Computed values

- YLaCa₂S₄ (P2/m): HSE calculated band gap 0.00 eV
- Rh₃Na₃GeO₈ (R3̄m): r²SCAN calculated band gap 1.68 eV